First-principles data

With DD-PBE0, we obtain for CaGeSeO6 in P312 a calculated E_gap of 5.81 eV.